Computed values

At the DFT-PBEsol level, monoclinic (P21/c) HfO2 with La on 6.25% of the cation sites and H on 3.12% of the anion sites (stress-free, one quasi-random Hf30La2O62H2 cell) (remark: not checked against measurements) shows an ε∞ (mean) of 4.98.
According to rev-vdW-DF2, atomic oxygen on the Ni-terminated (100) surface of δ-Ni2Si (lattice axes b < a < c), precovered with 15.3 Si atoms per nm² (slab cell with a surface area of 1.05 nm²) has a net Bader charge of the adsorbate of -1.62 e, a work function change upon adsorption, ΔΦ of 0.05 eV and a highest harmonic wavenumber of the adsorbate of 621 cm⁻¹.
At the DFT-PBEsol level, Ar migration by the interstitial mechanism in anatase TiO2 in I41/amd (path: the lowest for long-range travel, charge 0) (remark: a rival form or path lies close; not checked against measurements) shows a migration volume (positive if pressure raises the barrier) of 6.6 Å3, a biaxial strain sensitivity of the activation energy for migration, (001) plane, tension positive of 22 meV/%, a (∂Em/∂ε)_min over orientations, uniaxial stress along [100], tension positive of -115 meV/% and a max. dE_m/dε over orientations (uniaxial stress ∥ [100], tensile ε > 0) of 133 meV/%.
According to ωB97M-V/SMD//B3LYP-D4 with 12 explicit outer waters, the conversion of aqueous [Sc(C3H3O4)(H2O)5]²⁺ to [Sc(C3H2O4)(H2O)4]⁺ and H⁺ accompanied by loss of one H2O (ligand, in any protonation state: malonate) (remark: this method missed its lab check; the method's mean absolute error on like measurements is 1.6 log units) has a pK_a at 25 °C of -2.5 and a standard Gibbs free energy change for the reaction at 25 °C of -14.1 kJ/mol.
At the DFT-HSE06 level, an O vacancy with added N near the interface of amorphous HfO2 on amorphous SiO2 (0.3 Å into the amorphous HfO2 from interface 1) (remark: one site in one model) shows a total spin moment in charge state +1 of 0.00 μ_B, a minimum bond length at the N atom (N–O bond), charge state +1 of 1.539 Å and an IAO charge of the N atom, charge state +1 of -0.67 e.
At the DFT-PBEsol level, the band of the Si-As stretch of AsH2 bonded to Si (mixed with the motion of the slab's own bonds; one mode per cell) at the reacting site after the step AsH3(g) → AsH2* + H* (at the two atoms of one dimer (bare Si and bare Sn)) on bare Si(001) slab with the (2×1) reconstruction (2.4 nm² per periodic cell) (remark: the product may have lower forms; less sure, as it couples to atoms that were held) shows a wave number (harmonic) of 389 cm⁻¹.
At the rev-vdW-DF2//r2SCAN+rVV10 level, the etch step (*N)3Si(NH2) + HF(g) + H2O(g) → (*N)3SiF + H2O(g) + NH3(g) (HF replacing NH2, with H2O as the proton's relay) on β-Si3N4(10-10) slab capped with 4.5 NH2/nm² and 4.5 NH/nm² (A_cell = 1.32 nm²) (remark: not checked against measurements; a proton is already shared or passed in the adsorbed state) shows a simultaneous adsorption energy of both reactant molecules (below zero when bound) of -1.74 eV.
At the rev-vdW-DF2 level, the band of the Si-O stretch of OH bonded to Si (the lower in wavenumber of 2 such; 2 modes per cell) at the reacting site after the step O-H* + Mo(NMe2)4 → O-Mo(NMe2)3* + HNMe2 on OH-terminated α-cristobalite SiO2(101) with 4.9 single Si-OH groups per nm² (1.6 nm² per periodic cell) (remark: such values missed their lab check in r2SCAN+rVV10; the product may have lower forms) shows a mean harmonic wavenumber weighted by IR intensity of 879 cm⁻¹.
According to RPBE//rev-vdW-DF2, the elementary step Al(C2H5)3* ⟶ Al(C2H5)2* + C2H5* on Al3Ta(110) (Al termination) precovered with 7.2 CH3/nm² (slab cell with a surface area of 1.4 nm²) (remark: it may split as it lands; the layer has a lower arrangement that the search missed; only an estimate, as no saddle converged; the reactant is unbound in this method, so this means little) has an ETS − EIS, with the adsorbed reactant as initial state of 3.01 eV.
According to ωB97X-D3(BJ), the saddle point for the gas-phase Ta(CH3)Cl2F2 + HF → TaCl2F3 + CH4 protonolysis reaction (on the singlet potential energy surface) has a bond-forming H···C distance of 1.50 Å and a MBO(H···C) for the bond being formed of 0.29.
At the r2SCAN ΔSCF on r2SCAN+rVV10 geometries level, an N atom (in C8H26N4Sn; bonded to H, 2 C and Sn; donating an H bond to O; N-C 1.46 Å, N-Sn 2.30 Å) of reacted Sn(NMe2)4 (turned into C8H26N4Sn (with H2 from the slab, on Ge)) on Si0.5Ge0.5(100), with OH on each dimer's Si and H on its Ge, on alternate sides of the row (coverage 0.82 per nm²) (remark: not checked against measurements; one random arrangement of the alloy; other products may be lower) shows a N 1s XPS peak shift in binding energy, referenced to the N site bonded to 2 C and Sn in the gas-phase TDMASn precursor of 0.47 eV, an initial-state term of the nitrogen 1s core-level shift (CLS), taking nitrogen bonded to 2 C and Sn in an isolated Sn[N(CH₃)₂]₄ molecule as zero of 1.57 eV and a screening part of the nitrogen 1s chemical shift, ref. N bound to 2 C and Sn in gaseous TDMASn of -1.10 eV.
According to PBEsol on HSE06 geometries, the Mn interstitial in Ge (at the measured lattice, charge +2, spin 5/2, about Td symmetry, nucleus: Ge with 4 Ge at 2.45 to 2.53 Å and 1 Mn at 2.88 Å, 2.88 Å from the atom with the most spin, mean of 6 alike) has an atomic spin population (Voronoi partitioning) of 0.041 electrons.